AlAs8Ga7 (#216); derived from AMSET without the carriers' screening of phonons (r2SCAN's bands fitted to HSE06's, with spin-orbit coupling), and from the phonons' Boltzmann equation (r2SCAN); peak figure of merit with holes at 600 K for the lattice scaled from 300 K 0.127
I2NbSe2 (#12); derived from AMSET without the carriers' screening of phonons (r2SCAN's bands fitted to HSE06's, with spin-orbit coupling), and from the phonons' Boltzmann equation (r2SCAN+rVV10); peak figure of merit with holes at 600 K for the lattice scaled from 300 K 0.228
ClLaTe (#129); derived from AMSET without the carriers' screening of phonons (r2SCAN's bands fitted to HSE06's, with spin-orbit coupling), and from the phonons' Boltzmann equation (r2SCAN+rVV10); peak figure of merit with holes at 600 K for the lattice scaled from 300 K 0.172
CdI2-type Br2Mg (#164); derived from AMSET without the carriers' screening of phonons (r2SCAN's bands fitted to HSE06's, with spin-orbit coupling), and from the phonons' Boltzmann equation (r2SCAN+rVV10); peak figure of merit with holes at 600 K for the lattice scaled from 300 K 0.069
Zn3Te2Se (Cc); derived from AMSET without the carriers' screening of phonons (r2SCAN's bands fitted to HSE06's, with spin-orbit coupling), and from the phonons' Boltzmann equation (r2SCAN); peak figure of merit with holes at 600 K for the lattice scaled from 300 K 0.143
AgInSeTe (#24); derived from AMSET without the carriers' screening of phonons (r2SCAN's bands fitted to HSE06's, with spin-orbit coupling), and from the phonons' Boltzmann equation (r2SCAN+rVV10); peak figure of merit with holes at 600 K for the lattice scaled from 300 K 1.26
NaSb (#14); derived from AMSET without the carriers' screening of phonons (r2SCAN's bands fitted to HSE06's, with spin-orbit coupling), and from the phonons' Boltzmann equation (r2SCAN); peak figure of merit with holes at 600 K for the lattice scaled from 300 K 0.981
chalcopyrite AgInS2 (I-42d); derived from AMSET without the carriers' screening of phonons (r2SCAN's bands fitted to HSE06's, with spin-orbit coupling), and from the phonons' Boltzmann equation (r2SCAN); peak figure of merit with holes at 600 K for the lattice scaled from 300 K 0.79
chalcopyrite LiInTe2 (I-42d); derived from AMSET without the carriers' screening of phonons (r2SCAN's bands fitted to HSE06's, with spin-orbit coupling), and from the phonons' Boltzmann equation (r2SCAN); peak figure of merit with holes at 600 K for the lattice scaled from 300 K 0.22
BaP2Si (#122), temperature: 600, bands: hse06, carriers: holes, doping: 19; derived from AMSET without the carriers' screening of phonons (r2SCAN's bands fitted to HSE06's, with spin-orbit coupling), and from the phonons' Boltzmann equation (r2SCAN); peak figure of merit with holes at 600 K for the lattice scaled from 300 K 0.189
CuGaSe4Sn (#82); derived from AMSET without the carriers' screening of phonons (r2SCAN's bands fitted to HSE06's, with spin-orbit coupling), and from the phonons' Boltzmann equation (r2SCAN); peak figure of merit with holes at 600 K for the lattice scaled from 300 K 0.365
Ga4GeSb2Se (#121); derived from AMSET without the carriers' screening of phonons (r2SCAN's bands fitted to HSE06's, with spin-orbit coupling), and from the phonons' Boltzmann equation (r2SCAN); peak figure of merit with holes at 600 K for the lattice scaled from 300 K 0.378
Al2GeS (#122); derived from AMSET without the carriers' screening of phonons (r2SCAN's bands fitted to HSE06's, with spin-orbit coupling), and from the phonons' Boltzmann equation (r2SCAN+rVV10); peak figure of merit with holes at 600 K for the lattice scaled from 300 K 0.213
MgZnS2 (Pna21), temperature: 600, bands: hse06, carriers: holes, doping: 19; derived from AMSET without the carriers' screening of phonons (r2SCAN's bands fitted to HSE06's, with spin-orbit coupling), and from the phonons' Boltzmann equation (r2SCAN+rVV10); peak figure of merit with holes at 600 K for the lattice scaled from 300 K 0.074
Sr4SeS3 (C2/m); derived from AMSET without the carriers' screening of phonons (r2SCAN's bands fitted to HSE06's, with spin-orbit coupling), and from the phonons' Boltzmann equation (r2SCAN+rVV10); peak figure of merit with holes at 600 K for the lattice scaled from 300 K 0.051
K2Ni3Se4 (#70); derived from AMSET without the carriers' screening of phonons (r2SCAN's bands fitted to HSE06's, with spin-orbit coupling), and from the phonons' Boltzmann equation (r2SCAN+rVV10); peak figure of merit with holes at 600 K for the lattice scaled from 300 K 0.71